DFT results

[r2SCAN+rVV10] vacuum-separated HfO2 (101) slab containing 8 cation planes and constructed from the non-centrosymmetric orthorhombic structure (space group Pca2_1), polar axis along c, 1×2 cell, OH⁻ added to the positive face and H⁺ to the negative face, 1 of each per 73 Å² cell (remark: not checked against measurements; sensitive to the arrangement of H): vacuum level difference between the polar faces (positive minus negative) = -0.93 eV, Δ(E_vac − E_VBM) relative to the bare film (bulk VBM, mean of the two faces) = -0.14 eV
[PBE0-D3(BJ)/SMD//B3LYP-D4] hydrolysis of Si(OH)3–OSi(OH)F2 (a cluster mimicking SiO2) at the Si–O bond promoted by H3PO4(aq), associative attack at 1 molar etchant, with 3 more water molecules included explicitly (remark: this method missed its lab check): ΔG‡ at 25 °C (maximum rise in G from the reactants or any prior minimum) = 76.9 kJ mol⁻¹, log10(k_Eyring/s⁻¹) per bond at 25 °C with 1 mol/L etchant = -0.7
[DD-r2SCAN] β-Ga2O3 (C2/m), vacancy-vacancy pair (V_{O}–V_{O}), O sites with 3 Ga ligands, mean bond length 1.87 Å, and 3 Ga ligands, mean bond length 1.87 Å, net spin moment 1 μB when the charge is +1 and 0 μB when it is 0, metastable geometry at charge +1 (remark: one charge is never the lowest (negative U); the host also self-traps holes; such values missed their lab check): vertical optical emission energy, defect to valence band, charge 0 before capture = 1.37 eV, vertical absorption energy for exciting a valence band electron to the defect at charge +1 = 4.22 eV
[PBEsol on r2SCAN geometries] Cu (Fm-3m), interstitial C at the extrinsic stacking fault on (111) (remark: not checked against measurements): segregation energy at the lowest-energy site in the fault (negative = bound) = -0.129 eV, minimum segregation energy among sites near the fault, negative if attractive = -0.127 eV
[PBEsol on rescaled r2SCAN geometries] Ir (Fm-3m), free-standing 0.57 nm diameter [111] nanowire, 12 atoms/cell (remark: functionals differ widely on its moments): N(E_F) = 1.36 states/(eV atom)
[scalar-relativistic Hartree-Fock] single gas-phase pair of neutral Sb and Tl atoms, lowest electronic state found, relative to the separated-atom limit (remark: not checked against measurements): energy relative to the separated atoms at R = 0.4 Å = 8905.3 eV, energy relative to the separated atoms at R = 0.45 Å = 6246.4 eV, energy relative to the separated atoms at R = 0.5 Å = 4541.1 eV, energy relative to the separated atoms at R = 0.6 Å = 2568.2 eV, energy relative to the separated atoms at R = 0.7 Å = 1498.2 eV, energy relative to the separated atoms at R = 0.8 Å = 904.4 eV
[HSE06-D3(BJ)//r2SCAN+rVV10 with a ωB97M-V cluster correction] α-cristobalite SiO2(101) with 4.9 single silanols per nm², reaction O-Si(OEt)3* + H → O-Si(OEt)2(OCHMe)* + H2 (hydrogen abstraction by a radical; following O-H* + Si(OEt)4 → O-Si(OEt)3* + EtOH; the grafted Si is bonded to one O of the surface), 1.63 nm² cell (remark: not checked against measurements; no other adsorption site was searched): adsorption energy E_ads of the reactant (negative = exothermic) = 0.09 eV
[PW6B95-D3(BJ)//ωB97X-D3(BJ)] abstraction reaction TiBr4 + SiCl3 → TiBr3 + SiBrCl3 in the gas phase (remark: the same calculation in ωB97M-V missed its lab check on transition metals' reaction enthalpies): molar reaction enthalpy Δ_rH at T = 298 K = -80.5 kJ mol⁻¹
[PBEsol ΔSCF on HSE06 geometries] Si(001)–SiO2 interface model 3, Si atom (bonded to 4 Si at 2.35 to 2.57 Å; 2.1 Å from the defect's centre; 7.7 Å into the Si from the interface) at a Si vacancy (charge -2; 8.8 Å into the Si from the interface) in a stack (remark: atoms' shifts narrowly missed their lab check; one small model of the interface; the carrier is trapped on other atoms nearby; the frozen core made Si's shifts 12% too large in test molecules): Si 2p core-level shift relative to the mean binding energy inside defect-free Si = -0.76 eV, silicon 2p chemical shift excluding final-state screening, referred to the average photoemission line inside the Si without the defect = -0.61 eV, Si 2p XPS shift, screening part (ref. average peak position inside defect-free silicon) = -0.15 eV
[r2SCAN+rVV10//rev-vdW-DF2] *MoF5 + *SiCl3 → *MoF4 + *SiCl3F on Si-terminated Mo3Si(110) (remark: the same calculation in rev-vdW-DF2 missed its lab check; further bonds break past the saddle): energy barrier measured from the isolated adsorbed reactants = 1.01 eV
[LAK on r2SCAN geometries] amorphous 4:2:3 indium-gallium-zinc oxide, O atom (bonded to 2 In, 1 Ga and 1 Zn at 1.85 to 2.24 Å), quenched structure 2, no defects (remark: such values missed their lab check; a learned potential made the glass; the sign means little, as η is near 1): C_Q (e²qQ/h) of ¹⁷O = -2.49 MHz
[rev-vdW-DF2] H atom adsorbed on Mo(110) at a Cl precoverage of 8.9 nm⁻², lateral cell area: 1.12 nm² (remark: the layer rearranges into a higher form than its reference, and a lower one may exist): shortest H-Mo distance (adsorbate H, surface Mo) = 1.88 Å
[PBEsol+SOC + Landauer transport] the bcc Ta(110) / C54 TiSi2(001) junction, listed from the bottom up, matched at 10:4 surface cells, strained by up to 0.9%, each crystal's close-packed rows turned from the last one's by 4°, with a the shortest axis and c the longest (remark: the same calculation in r2SCAN missed its lab check on sharp joins of pure metals; an idealized interface): Sharvin-corrected specific resistance = 1.57 fΩ m², average electron reflection coefficient, incident from the bottom Ta = 79.5 %, R̄ for electrons incident from the upper TiSi2 = 33.2 %, Landauer conductance divided by cross-sectional area = 0.3587 ×10¹⁵ S/m²
[DFT-r2SCAN] Ga3Nb2Hf3 (P63/mcm), cell and coordinates from the r²SCAN meta-GGA: ⟨v_F⟩ = 4.06 ×10⁵ m/s
[B2GP-PLYP-D3(BJ)//ωB97X-D3(BJ)] gas-phase dissociative ionization e⁻ + Ru(EtCp)Me(CO) → RuMe(CO) + EtCp⁺ + 2 e⁻ (remark: not checked against measurements; a ground state's spin is unsure): reaction threshold energy from thermochemistry at 0 K = 11.91 eV
[transition-state theory on optB88-vdW//r2SCAN+rVV10] clean TiN(100), reaction [C2H2N3]* + MoO2Cl2 → Cl* + [C2H2N3]MoO2Cl* at a full inhibitor layer of 1,2,4-triazole (bound by triazole → C2H2N3* + ½ H2; 5.6 per nm²), at a gas pressure of 10 Pa, in a 1.78 nm² simulation cell (remark: not checked against measurements; from a constrained structure, not a true saddle; with estimated vibrations): decadic logarithm of the rate coefficient in s⁻¹ for reaction out of the adsorbed state at 400 °C = -22.2
[r2SCAN+rVV10] a shorted capacitor of tetragonal (P4mm) PbTiO3 (001) between MoO2-ended SrMoO3(001) electrodes, 17 cation planes thick, ending in PbO, cubic perovskite SrMoO3 strained to fit the film, abrupt single-domain model, at the interface that the polarization points away from (remark: not checked against measurements): surface density of contacts between the film's O and the electrode's Mo = 6.6 per nm², shortest O(film)–Mo(electrode) distance = 1.95 Å, average O(film)–Mo(electrode) contact distance = 1.95 Å, surface density of contacts between the film's Pb and the electrode's Mo = 26.6 per nm², shortest Pb(film)–Mo(electrode) distance = 3.59 Å, average Pb(film)–Mo(electrode) contact distance = 3.59 Å
[HSE06 ΔSCF on r2SCAN geometries] amorphous InGaZnO4, O atom (of a hydroxyl; neighbours Zn at 2.03 Å (which has 4 O), In at 2.19 Å (5 O), Zn at 2.42 Å (5 O); H at 0.977 Å; 0.98 Å from the defect) at interstitial H (charge +1; as a hydroxyl; nearest metals Ga at 2.3 Å, Zn at 2.5 Å, Zn at 2.5 Å, In at 2.6 Å and Zn at 2.7 Å) (remark: a learned potential made the glass; without the cell's charged background, about 0.2 eV higher per unit of positive charge): O 1s chemical shift in binding energy, referenced to the average of all O sites in the defect-free film = 1.45 eV
[LAK ΔSCF on r2SCAN geometries] amorphous 1:3:6 indium-gallium-zinc oxide, O atom (neighbours Zn at 1.85 Å (which has 3 O), Zn at 1.97 Å (5 O), In at 2.08 Å (4 O); 2.81 Å from the defect) at an O vacancy holding one H (charge +1; as H on metal; the missing O was bonded to 1 In, 1 Ga and 2 Zn; nearest metals Ga at 1.9 Å, Zn at 2.0 Å, Zn at 2.4 Å, In at 2.8 Å and Zn at 3.6 Å) (remark: not checked against measurements; a learned potential made the glass; without the cell's charged background, about 0.2 eV higher per unit of positive charge): O 1s chemical shift in binding energy, referenced to the average of all O sites in the defect-free film = -0.40 eV
[scalar-relativistic CCSD(T)] single gas-phase pair of neutral Br and Lu atoms, head-on impact, CM-frame energies, lowest electronic state obtained (remark: not checked against measurements): minimum internuclear distance at a collision energy of 1 eV = 1.874 Å, minimum internuclear distance at a collision energy of 3 eV = 1.812 Å, minimum internuclear distance at a collision energy of 10 eV = 1.664 Å, minimum internuclear distance at a collision energy of 30 eV = 1.448 Å, minimum internuclear distance at a collision energy of 300 eV = 0.912 Å, minimum internuclear distance at a collision energy of 1000 eV = 0.673 Å
[PBE0-D3(BJ)] gas-phase reaction GaI2 → GaI + I (remark: not checked against measurements): bond dissociation energy at 298 K (as an enthalpy) = 112.2 kJ mol⁻¹, ΔS of reaction at T = 298 K and p = 1 bar = 102 J/(mol K)
[CCSD(T)//ωB97X-D3(BJ)] dissociative electron capture by Te(CF3) in the gas phase to form Te⁻ and CF3 (remark: not checked against measurements): reaction threshold energy from thermochemistry at 0 K = 0.24 eV
[rev-vdW-DF2] hydroxylated α-Al2O3(0001), with 15.3 bridging OH per nm², band of the O-H stretch of weakly hydrogen-bonded OH bonded to two Al (3 modes per cell) at the reacting site after the step O-H* + MoCl5 → O-MoCl4* + HCl, 1.4 nm² cell (remark: not checked against measurements; the product may have lower forms): out-of-plane IR intensity per cell = 270 km/mol
[ωB97X-D3(BJ)] gas-phase reaction Hf(CH3O)(MeCp)2(CH3) + Si(NH2)4 → Hf(CH3O)(MeCp)2(NH2) + Si(CH3)(NH2)3, second reactant: a molecular model of an amino group; surface modeled: silicon nitride: d(Hf-C) for the reacting bond of reactant 1 = 2.27 Å, Hf-C Mayer BO (reacting bond, reactant 1) = 1.07, Hirshfeld atomic charge on hafnium in reactant 1 = 0.56 e, Si–N interatomic distance for the bond undergoing reaction in the second reactant = 1.72 Å, Mayer's bond order for the reacting silicon-nitrogen bond in the second-listed reactant = 1.18, Si Hirshfeld charge (reactant 2) = 0.46 e